Simulation summary

Hf2B3 (Cmcm), Ni_i defect
functional: DFT (r2SCAN)
change of the cell's net moment with one Ni atom added: 0.00 μB